DFT results

Q: What does B2GP-PLYP-D3(BJ)//ωB97X-D3(BJ) give for the gas-phase ion-pair formation e⁻ + SiMe3(vinyl) → SiMe3⁺ + C2H3⁻ + e⁻ (remark: not checked against measurements)?
A: The thermodynamic threshold energy at 0 K is 9.82 eV.

Task: estimate the B2GP-PLYP-D3(BJ)//ωB97X-D3(BJ) result for the gas-phase dissociative electron attachment e⁻ + Zr(NMe2)(OH)3 → Zr(OH)3 + NMe2⁻ (remark: not checked against measurements).
Answer: thermodynamic threshold energy at 0 K 3.28 eV

Task: estimate the PBE0-D3(BJ)//ωB97X-D3(BJ) result for e + SnF(OH) → F + Sn(OH)+ + 2e (dissociative ionization, gas phase) (remark: not checked against measurements).
Answer: thermodynamic threshold energy at 0 K 11.93 eV

Task: estimate the r2SCAN-D4//ωB97X-D3(BJ) result for the gas-phase dissociative ionization e⁻ + SiMe2F → SiMe2 + F⁺ + 2 e⁻ (remark: not checked against measurements).
Answer: thermodynamic threshold energy at 0 K 23.30 eV